Calculated properties

r²SCAN+U run on trigonal BaNiTeO6 (P312) finished: constant-volume specific heat capacity at 298 K = 0.389 J g⁻¹ K⁻¹
r²SCAN+rVV10 run on monoclinic Ca6S5 (C2/m) finished: constant-volume specific heat capacity at 298 K = 0.632 J g⁻¹ K⁻¹
DFT (r2SCAN) run on trigonal Zn4MnS5 (P3m1), at 300 K finished: κ_lat (a axis) = 22 W/(m K), phonon thermal conductivity along b = 22 W/(m K), lattice thermal conductivity along the c axis = 14 W/(m K)
r²SCAN + spin-orbit coupling run on tetragonal AgCuIn2S4 (I-42m), electron carriers (remark: The undoped crystal's own electrons and holes change the coefficient by 10 μV/K or more up to 10¹⁸ per cm³ at 600 K and up to 10¹⁹ at 900 K, and the second set's often at heavier doping and lower temperature too. Those values hang on the gap, and on giving electrons and holes the same relaxation time. r2SCAN usually makes a gap too narrow. HSE06 gives these bands a gap of 1.09 eV) finished: max. power factor/τ (T = 300 K) = 1.1 ×10¹⁰ W/(m K² s), max. power factor/τ (T = 600 K) = 3.2 ×10¹⁰ W/(m K² s), max. power factor/τ (T = 900 K) = 6.2 ×10¹⁰ W/(m K² s)
HSE06 + spin-orbit coupling run on triclinic Li2C6H4O8S2·2H2O (P-1), p-type conduction (remark: The holes are so heavy that they may hop rather than move in bands, which the calculation assumes) finished: absolute Seebeck coefficient S(T = 600 K) at doping level N = 1e+18 cm⁻³ = 760 uV/K, absolute Seebeck coefficient S(T = 600 K) at doping level N = 1e+19 cm⁻³ = 562 uV/K, absolute Seebeck coefficient S(T = 600 K) at doping level N = 1e+20 cm⁻³ = 363 uV/K, absolute Seebeck coefficient S(T = 600 K) at doping level N = 1e+21 cm⁻³ = 156 uV/K
DFT (r2SCAN) run on orthorhombic Ta3S2 (Aem2), at 600 K (remark: metallic, and in good metals electrons carry most of the heat; the lattice part leaves out scattering by electrons, so may be too high) finished: κ_lat (a axis) = 6.0 W/(m K), phonon thermal conductivity along b = 3.6 W/(m K), lattice thermal conductivity along the c axis = 9.1 W/(m K)
DFT (r2SCAN) run on rhombohedral Pa6NpN12 (R-3), at 300 K finished: κ_lat = 9.2 W/(m K), κL (isotopically pure) = 9.2 W/(m K), lattice thermal conductivity at a grain size of 100 nm = 5.3 W/(m K), lattice thermal diffusivity = 4.0 mm²/s, volumetric heat capacity at constant volume = 2.28 MJ/(m³ K), anharmonic phonon linewidth as a percentage of phonon frequency (weighted by heat capacity) = 1.5
r²SCAN+rVV10 run on rhombohedral InGa4Sb5 (R3m) finished: first moment of the normalized phonon density of states = 141 cm⁻¹, equivalent Debye temperature for the first phonon frequency moment = 270 K, largest phonon band gap = 10 cm⁻¹, zero-point energy = 26.1 meV per atom, constant-volume specific heat capacity at 298 K = 0.237 J g⁻¹ K⁻¹
r²SCAN+rVV10 run on zinc-blende cadmium selenide finished: upper limit of the phonon spectrum = 206 cm⁻¹, maximum longitudinal phonon frequency at the Gamma point = 206 cm⁻¹, first moment of the normalized phonon density of states = 124 cm⁻¹, equivalent Debye temperature for the first phonon frequency moment = 238 K, largest phonon band gap = 27 cm⁻¹, zero-point energy = 23.0 meV per atom; vs experiment: zone-centre LO phonon = 209 cm⁻¹ (zincblende, 300 K); CdSe (P63mc): Debye temperature = 181 K
HSE06 + spin-orbit coupling run on monoclinic LaAs2P3 (P21/m) finished: intrinsic carrier density at 300 K = 2.4e+18 per cm³, intrinsic carrier density at 600 K = 1.8e+19 per cm³, intrinsic carrier density at 900 K = 4.7e+19 per cm³
DFT (r2SCAN) run on Ca2Ge3O8 (C2/m), at 600 K finished: 50% thermal conductivity accumulation frequency at 100 nm grain size = 88 cm⁻¹, 90% thermal conductivity accumulation frequency at 100 nm grain size = 327 cm⁻¹
DFT (r2SCAN) run on Ba2Cu5F14 (C2/c) finished: Δa/a0 in percent at a ΔV/V0 of 1% = 0.44, axial strain εb (%) at a volume strain of 1% = 0.07, axial strain εc (%) at a volume strain of 1% = 0.46
r²SCAN+rVV10 and r²SCAN run on orthorhombic sodium tetrachlorogallate (P212121) finished: maximum longitudinal piezoelectric stress coefficient = 0.06 C/m2, largest longitudinal piezoelectric charge coefficient = 3.4 pC/N, maximum shear piezoelectric response d_shear = 15.1 pC/N, magnitude of the hydrostatic piezoelectric coefficient dh = 0.0 pC/N, highest longitudinal piezoelectric coefficient g = 64.7 mV m/N, (k_t²)_max = 0.2 %
DFT (r2SCAN) run on tetragonal MgAl2SiN4 (I-42m), at 600 K finished: κ_lat (a axis) = 53 W/(m K), phonon thermal conductivity along b = 53 W/(m K), lattice thermal conductivity along the c axis = 49 W/(m K)
DFT (r2SCAN) run on hexagonal niobium digermanide (P6222) finished: Δa/a0 in percent at a ΔV/V0 of 1% = 0.38, axial strain εc (%) at a volume strain of 1% = 0.25
DFT (r2SCAN) run on wurtzite beryllium sulfide (P63mc) finished: maximum longitudinal piezoelectric stress coefficient = 0.31 C/m2, largest longitudinal piezoelectric charge coefficient = 1.6 pC/N, maximum shear piezoelectric response d_shear = 2.0 pC/N, magnitude of the hydrostatic piezoelectric coefficient dh = 0.4 pC/N, highest longitudinal piezoelectric coefficient g = 23.8 mV m/N, (k_t²)_max = 0.7 %